Computed values

Q: What does r²SCAN+rVV10 give for polar orthorhombic Hf$_{0.5}$Zr$_{0.5}$O$_2$ (space group Pca2_1) with 12.5% of the cations replaced by Al and 6.25% by W (stress-free, one quasi-random Hf13Zr13Al4W2O64 cell)?
A: The average Born effective charge of Al is 3.46 e, the average Born effective charge of Hf is 5.23 e, the average Born effective charge of Zr is 5.30 e, the average Born effective charge of W is 6.65 e and the average Born effective charge of O is -2.56 e.

Task: estimate the r²SCAN+rVV10 result for wurtzite AlN with Sc on 41.7% of the cation sites ((0001) film at +2% biaxial strain, one quasi-random Al28Sc20N48 cell).
Answer: (Z*$_{11}$ + Z*$_{22}$)/2 of Al, mean, with axis 3 along c 2.67 e, mean BEC of Al along c 2.89 e, (Z*$_{11}$ + Z*$_{22}$)/2 of Sc, mean, with axis 3 along c 3.01 e, mean BEC of Sc along c 3.33 e, (Z*$_{11}$ + Z*$_{22}$)/2 of N, mean, with axis 3 along c -2.81 e and mean BEC of N along c -3.07 e

Q: What does r²SCAN+rVV10 give for wurtzite AlN containing 8.33 at.% yttrium relative to total cations ((0001) film at -1% biaxial strain, one quasi-random Al44Y4N48 cell)?
A: The (Z*$_{11}$ + Z*$_{22}$)/2 of Al, mean, with axis 3 along c is 2.55 e, the mean BEC of Al along c is 2.69 e, the (Z*$_{11}$ + Z*$_{22}$)/2 of Y, mean, with axis 3 along c is 3.23 e, the mean BEC of Y along c is 3.33 e, the (Z*$_{11}$ + Z*$_{22}$)/2 of N, mean, with axis 3 along c is -2.61 e and the mean BEC of N along c is -2.75 e.

Q: What does r²SCAN+rVV10 give for O-substituted wurtzite AlN (anion-site fraction 6.25%) with compensating cation vacancies (cation-site fraction 2.08%) ((0001) film at -3% biaxial strain, Al47N45O3 cell)?
A: The (Z*$_{11}$ + Z*$_{22}$)/2 of Al, mean, with axis 3 along c is 2.52 e, the mean BEC of Al along c is 2.65 e, the (Z*$_{11}$ + Z*$_{22}$)/2 of N, mean, with axis 3 along c is -2.50 e, the mean BEC of N along c is -2.60 e, the (Z*$_{11}$ + Z*$_{22}$)/2 of O, mean, with axis 3 along c is -1.97 e and the mean BEC of O along c is -2.51 e.

Task: estimate the r²SCAN+rVV10 result for defective WZ Al$_{0.75}$Sc$_{0.25}$N ([V$_{cation}$] = 2.08% of cation sites, [V_N] = 2.08% of N sites, mutually compensating) (stress-free, one quasi-random Al35Sc12N47 cell).
Answer: (Z*$_{11}$ + Z*$_{22}$)/2 of Al, mean, with axis 3 along c 2.60 e, mean BEC of Al along c 2.71 e, (Z*$_{11}$ + Z*$_{22}$)/2 of Sc, mean, with axis 3 along c 2.95 e, mean BEC of Sc along c 3.36 e, (Z*$_{11}$ + Z*$_{22}$)/2 of N, mean, with axis 3 along c -2.69 e and mean BEC of N along c -2.87 e

Task: estimate the r²SCAN+rVV10 result for wurtzite AlN with Ca on 12.5% of the cation sites and Ti on 12.5% of the cation sites (stress-free, one quasi-random Al36Ca6Ti6N48 cell).
Answer: (Z*$_{11}$ + Z*$_{22}$)/2 of Al, mean, with axis 3 along c 2.63 e, mean BEC of Al along c 2.76 e, (Z*$_{11}$ + Z*$_{22}$)/2 of Ti, mean, with axis 3 along c 3.40 e, mean BEC of Ti along c 3.64 e, (Z*$_{11}$ + Z*$_{22}$)/2 of Ca, mean, with axis 3 along c 2.15 e and mean BEC of Ca along c 2.26 e

Q: What does r²SCAN+rVV10 give for aluminum and scandium co-doped monoclinic Hf$_{0.5}$Zr$_{0.5}$O$_2$ (P21/c) on 3.12% and 3.12% of cation sites respectively, with 1.56% of O sites vacant for charge compensation (stress-free, one quasi-random Hf15Zr15AlScO63 cell)?
A: The average Born effective charge of Al is 3.34 e, the average Born effective charge of Hf is 5.14 e, the average Born effective charge of Zr is 5.22 e, the average Born effective charge of Sc is 3.96 e and the average Born effective charge of O is -2.58 e.

Task: estimate the r²SCAN+rVV10 result for wurtzite Al$_{0.67}$Sc$_{0.33}$N containing 16.7 at.% indium relative to total cations (stress-free, one quasi-random Al24Sc16In8N48 cell).
Answer: (Z*$_{11}$ + Z*$_{22}$)/2 of Al, mean, with axis 3 along c 2.66 e, mean BEC of Al along c 2.71 e, (Z*$_{11}$ + Z*$_{22}$)/2 of Sc, mean, with axis 3 along c 3.00 e, mean BEC of Sc along c 3.29 e, (Z*$_{11}$ + Z*$_{22}$)/2 of In, mean, with axis 3 along c 2.73 e and mean BEC of In along c 3.01 e

Q: What does r²SCAN+rVV10 give for wurtzite Al$_{0.83}$Sc$_{0.17}$N containing 12.5 at.% indium relative to total cations (stress-free, one quasi-random Al34Sc8In6N48 cell)?
A: The (Z*$_{11}$ + Z*$_{22}$)/2 of Al, mean, with axis 3 along c is 2.60 e, the mean BEC of Al along c is 2.72 e, the (Z*$_{11}$ + Z*$_{22}$)/2 of In, mean, with axis 3 along c is 2.64 e, the mean BEC of In along c is 2.87 e, the (Z*$_{11}$ + Z*$_{22}$)/2 of Sc, mean, with axis 3 along c is 3.00 e and the mean BEC of Sc along c is 3.24 e.

Task: estimate the r²SCAN+rVV10 result for wurtzite AlN with Ca on 8.33% of the cation sites and Ge on 8.33% of the cation sites (stress-free, one quasi-random Al40Ca4Ge4N48 cell).
Answer: (Z*$_{11}$ + Z*$_{22}$)/2 of Al, mean, with axis 3 along c 2.55 e, mean BEC of Al along c 2.69 e, (Z*$_{11}$ + Z*$_{22}$)/2 of Ca, mean, with axis 3 along c 2.15 e, mean BEC of Ca along c 2.24 e, (Z*$_{11}$ + Z*$_{22}$)/2 of Ge, mean, with axis 3 along c 3.04 e and mean BEC of Ge along c 3.27 e

Q: What does r²SCAN+rVV10 give for monoclinic (P21/c) HfO2 with Al on 12.5% of the cation sites and compensating vacancies on 3.12% of the O sites, with the dopants filling adjacent cation planes in turn, normal to the polar phase's a axis (stress-free, Hf28Al4O62 cell)?
A: The average Born effective charge of Al is 3.31 e, the average Born effective charge of Hf is 5.04 e and the average Born effective charge of O is -2.49 e.

Q: What does r²SCAN+rVV10 give for wurtzite AlN containing 50 at.% scandium relative to total cations (stress-free, one quasi-random Al24Sc24N48 cell)?
A: The (Z*$_{11}$ + Z*$_{22}$)/2 of Al, mean, with axis 3 along c is 2.70 e, the mean BEC of Al along c is 2.88 e, the (Z*$_{11}$ + Z*$_{22}$)/2 of Sc, mean, with axis 3 along c is 3.04 e, the mean BEC of Sc along c is 3.32 e, the (Z*$_{11}$ + Z*$_{22}$)/2 of N, mean, with axis 3 along c is -2.87 e and the mean BEC of N along c is -3.10 e.

Task: estimate the r²SCAN+rVV10 result for wurtzite AlN with Ca on 8.33% of the cation sites and Hf on 8.33% of the cation sites ((0001) film at -2% biaxial strain, one quasi-random Al40Ca4Hf4N48 cell).
Answer: (Z*$_{11}$ + Z*$_{22}$)/2 of Al, mean, with axis 3 along c 2.56 e, mean BEC of Al along c 2.70 e, (Z*$_{11}$ + Z*$_{22}$)/2 of Ca, mean, with axis 3 along c 2.20 e, mean BEC of Ca along c 2.32 e, (Z*$_{11}$ + Z*$_{22}$)/2 of Hf, mean, with axis 3 along c 3.60 e and mean BEC of Hf along c 3.98 e

Task: estimate the r²SCAN+rVV10 result for calcium- and silicon-codoped wurtzite AlN, with 16.7% and 16.7% of cation sites occupied, respectively ((0001) film at +1% biaxial strain, one quasi-random Al32Ca8Si8N48 cell).
Answer: (Z*$_{11}$ + Z*$_{22}$)/2 of Al, mean, with axis 3 along c 2.59 e, mean BEC of Al along c 2.71 e, (Z*$_{11}$ + Z*$_{22}$)/2 of Ca, mean, with axis 3 along c 2.18 e, mean BEC of Ca along c 2.22 e, (Z*$_{11}$ + Z*$_{22}$)/2 of Si, mean, with axis 3 along c 3.11 e and mean BEC of Si along c 3.15 e

Task: estimate the r²SCAN+rVV10 result for wurtzite AlN containing 16.7 at.% boron relative to total cations ((0001) film at +2% biaxial strain, one quasi-random Al40B8N48 cell).
Answer: (Z*$_{11}$ + Z*$_{22}$)/2 of Al, mean, with axis 3 along c 2.54 e, mean BEC of Al along c 2.75 e, (Z*$_{11}$ + Z*$_{22}$)/2 of B, mean, with axis 3 along c 2.37 e, mean BEC of B along c 2.28 e, (Z*$_{11}$ + Z*$_{22}$)/2 of N, mean, with axis 3 along c -2.51 e and mean BEC of N along c -2.68 e

Q: What does r²SCAN+rVV10 give for wurtzite AlN with La on 8.33% of the cation sites ((0001) film at +2% biaxial strain, one quasi-random Al44La4N48 cell)?
A: The (Z*$_{11}$ + Z*$_{22}$)/2 of Al, mean, with axis 3 along c is 2.58 e, the mean BEC of Al along c is 2.74 e, the (Z*$_{11}$ + Z*$_{22}$)/2 of La, mean, with axis 3 along c is 3.80 e, the mean BEC of La along c is 3.85 e, the (Z*$_{11}$ + Z*$_{22}$)/2 of N, mean, with axis 3 along c is -2.68 e and the mean BEC of N along c is -2.83 e.

Task: estimate the r²SCAN+rVV10 result for polar o-Hf$_{0.5}$Zr$_{0.5}$O$_2$ with 12.5% of the cations replaced by Al and 3.12% of the O sites left vacant as compensation (stress-free, one quasi-random Hf14Zr14Al4O62 cell) (remark: the polar phase is strongly distorted; a more distorted form of the stress-free polar phase is lower).
Answer: average Born effective charge of Al 3.32 e, average Born effective charge of Hf 5.15 e, average Born effective charge of Zr 5.24 e and average Born effective charge of O -2.56 e

Task: estimate the r²SCAN+rVV10 result for wurtzite Al$_{0.75}$Sc$_{0.25}$N containing 16.7 at.% yttrium relative to total cations ((0001) film at 0% biaxial strain, one quasi-random Al28Sc12Y8N48 cell).
Answer: (Z*$_{11}$ + Z*$_{22}$)/2 of Al, mean, with axis 3 along c 2.65 e, mean BEC of Al along c 2.73 e, (Z*$_{11}$ + Z*$_{22}$)/2 of Y, mean, with axis 3 along c 3.23 e, mean BEC of Y along c 3.39 e, (Z*$_{11}$ + Z*$_{22}$)/2 of Sc, mean, with axis 3 along c 3.01 e and mean BEC of Sc along c 3.31 e

Task: estimate the r²SCAN+rVV10 result for w-AlN:(Zn,O) with Zn substituting 4.17% of cations and O substituting 4.17% of anions (stress-free, one quasi-random Al46Zn2N46O2 cell).
Answer: (Z*$_{11}$ + Z*$_{22}$)/2 of Al, mean, with axis 3 along c 2.54 e, mean BEC of Al along c 2.68 e, (Z*$_{11}$ + Z*$_{22}$)/2 of Zn, mean, with axis 3 along c 1.75 e, mean BEC of Zn along c 1.96 e, (Z*$_{11}$ + Z*$_{22}$)/2 of N, mean, with axis 3 along c -2.51 e and mean BEC of N along c -2.66 e

Q: What does r²SCAN+rVV10 give for Hf$_{0.5}$Zr$_{0.5}$O$_2$ (polar orthorhombic, Pca2_1) co-doped with Al on 6.25% and Ga on 6.25% of cation sites, with charge-compensating vacancies on 3.12% of the O sublattice (stress-free, one quasi-random Hf14Zr14Al2Ga2O62 cell) (remark: the polar phase is strongly distorted)?
A: The average Born effective charge of Al is 3.32 e, the average Born effective charge of Hf is 5.14 e, the average Born effective charge of Zr is 5.24 e, the average Born effective charge of Ga is 3.42 e and the average Born effective charge of O is -2.56 e.

Q: What does r²SCAN+rVV10 give for magnesium- and silicon-codoped wurtzite AlN, with 16.7% and 16.7% of cation sites occupied, respectively ((0001) film at +2% biaxial strain, one quasi-random Al32Mg8Si8N48 cell)?
A: The (Z*$_{11}$ + Z*$_{22}$)/2 of Al, mean, with axis 3 along c is 2.56 e, the mean BEC of Al along c is 2.73 e, the (Z*$_{11}$ + Z*$_{22}$)/2 of Mg, mean, with axis 3 along c is 1.83 e, the mean BEC of Mg along c is 2.00 e, the (Z*$_{11}$ + Z*$_{22}$)/2 of Si, mean, with axis 3 along c is 3.10 e and the mean BEC of Si along c is 3.16 e.

Task: estimate the r²SCAN+rVV10 result for zinc- and silicon-codoped wurtzite AlN, with 4.17% and 4.17% of cation sites occupied, respectively (stress-free, one quasi-random Al44Zn2Si2N48 cell).
Answer: (Z*$_{11}$ + Z*$_{22}$)/2 of Al, mean, with axis 3 along c 2.54 e, mean BEC of Al along c 2.69 e, (Z*$_{11}$ + Z*$_{22}$)/2 of Zn, mean, with axis 3 along c 1.72 e, mean BEC of Zn along c 1.89 e, (Z*$_{11}$ + Z*$_{22}$)/2 of Si, mean, with axis 3 along c 3.05 e and mean BEC of Si along c 3.25 e

Task: estimate the r²SCAN+rVV10 result for wurtzite Al0.75Sc0.25N with Y on 8.33% of the cation sites ((0001) film at -1% biaxial strain, one quasi-random Al32Sc12Y4N48 cell).
Answer: (Z*$_{11}$ + Z*$_{22}$)/2 of Al, mean, with axis 3 along c 2.62 e, mean BEC of Al along c 2.72 e, (Z*$_{11}$ + Z*$_{22}$)/2 of Y, mean, with axis 3 along c 3.22 e, mean BEC of Y along c 3.32 e, (Z*$_{11}$ + Z*$_{22}$)/2 of Sc, mean, with axis 3 along c 3.03 e and mean BEC of Sc along c 3.26 e

Q: What does r²SCAN+rVV10 give for Al-doped m-Hf$_{0.5}$Zr$_{0.5}$O$_2$ (P21/c), 6.25 cat% Al, with 1.56% compensating O vacancies (clamped to the polar phase's (111) plane at -1% biaxial strain, in its own lowest orientation, one quasi-random Hf15Zr15Al2O63 cell) (remark: the monoclinic phase is strongly distorted)?
A: The average Born effective charge of Al is 3.25 e, the average Born effective charge of Hf is 5.16 e, the average Born effective charge of Zr is 5.26 e and the average Born effective charge of O is -2.58 e.

Q: What does r²SCAN+rVV10 give for wurtzite Al$_{0.75}$Sc$_{0.25}$N doped with Ti (12.5% of cation sites), charge-compensated by cation vacancies (4.17% of cation sites) (stress-free, one quasi-random Al28Sc12Ti6N48 cell)?
A: The (Z*$_{11}$ + Z*$_{22}$)/2 of Al, mean, with axis 3 along c is 2.70 e, the mean BEC of Al along c is 2.85 e, the (Z*$_{11}$ + Z*$_{22}$)/2 of Ti, mean, with axis 3 along c is 3.60 e, the mean BEC of Ti along c is 4.16 e, the (Z*$_{11}$ + Z*$_{22}$)/2 of Sc, mean, with axis 3 along c is 3.12 e and the mean BEC of Sc along c is 3.49 e.

Q: What does r²SCAN+rVV10 give for wurtzite AlN with Gd on 16.7% of the cation sites ((0001) film at +1% biaxial strain, one quasi-random Al40Gd8N48 cell)?
A: The (Z*$_{11}$ + Z*$_{22}$)/2 of Al, mean, with axis 3 along c is 2.60 e, the mean BEC of Al along c is 2.72 e, the (Z*$_{11}$ + Z*$_{22}$)/2 of Gd, mean, with axis 3 along c is 3.19 e, the mean BEC of Gd along c is 3.45 e, the (Z*$_{11}$ + Z*$_{22}$)/2 of N, mean, with axis 3 along c is -2.70 e and the mean BEC of N along c is -2.84 e.

Task: estimate the r²SCAN+rVV10 result for wurtzite AlN containing 25 at.% indium relative to total cations (stress-free, one quasi-random Al36In12N48 cell).
Answer: (Z*$_{11}$ + Z*$_{22}$)/2 of Al, mean, with axis 3 along c 2.57 e, mean BEC of Al along c 2.69 e, (Z*$_{11}$ + Z*$_{22}$)/2 of In, mean, with axis 3 along c 2.67 e, mean BEC of In along c 2.90 e, (Z*$_{11}$ + Z*$_{22}$)/2 of N, mean, with axis 3 along c -2.60 e and mean BEC of N along c -2.75 e

Task: estimate the r²SCAN+rVV10 result for lithium- and hafnium-codoped wurtzite AlN, with 8.33% and 16.7% of cation sites occupied, respectively (stress-free, one quasi-random Al36Hf8Li4N48 cell).
Answer: (Z*$_{11}$ + Z*$_{22}$)/2 of Al, mean, with axis 3 along c 2.61 e, mean BEC of Al along c 2.75 e, (Z*$_{11}$ + Z*$_{22}$)/2 of Hf, mean, with axis 3 along c 3.60 e, mean BEC of Hf along c 4.05 e, (Z*$_{11}$ + Z*$_{22}$)/2 of Li, mean, with axis 3 along c 0.91 e and mean BEC of Li along c 1.04 e

Task: estimate the r²SCAN+rVV10 result for wurtzite Al$_{0.75}$Sc$_{0.25}$N containing 25 at.% gallium relative to total cations (stress-free, one quasi-random Al24Sc12Ga12N48 cell).
Answer: (Z*$_{11}$ + Z*$_{22}$)/2 of Al, mean, with axis 3 along c 2.61 e, mean BEC of Al along c 2.72 e, (Z*$_{11}$ + Z*$_{22}$)/2 of Ga, mean, with axis 3 along c 2.66 e, mean BEC of Ga along c 2.79 e, (Z*$_{11}$ + Z*$_{22}$)/2 of Sc, mean, with axis 3 along c 3.01 e and mean BEC of Sc along c 3.26 e

Q: What does r²SCAN+rVV10 give for monoclinic (P21/c) ZrO2 with Al on 3.12% of the cation sites and F on 1.56% of the anion sites (stress-free, one quasi-random Zr31AlO63F cell)?
A: The average Born effective charge of Al is 3.43 e, the average Born effective charge of Zr is 5.27 e, the average Born effective charge of O is -2.63 e and the average Born effective charge of F is -1.50 e.

Q: What does r²SCAN+rVV10 give for polar o-HfO$_2$ with 6.25% of the cations replaced by Al and 1.56% of the O sites left vacant as compensation ((111) film at +2% biaxial strain, one quasi-random Hf30Al2O63 cell)?
A: The average Born effective charge of Al is 3.37 e, the average Born effective charge of Hf is 5.15 e and the average Born effective charge of O is -2.56 e.

Task: estimate the r²SCAN+rVV10 result for wurtzite AlN containing 16.7 at.% yttrium relative to total cations (stress-free, one quasi-random Al40Y8N48 cell).
Answer: (Z*$_{11}$ + Z*$_{22}$)/2 of Al, mean, with axis 3 along c 2.57 e, mean BEC of Al along c 2.70 e, (Z*$_{11}$ + Z*$_{22}$)/2 of Y, mean, with axis 3 along c 3.21 e, mean BEC of Y along c 3.41 e, (Z*$_{11}$ + Z*$_{22}$)/2 of N, mean, with axis 3 along c -2.68 e and mean BEC of N along c -2.82 e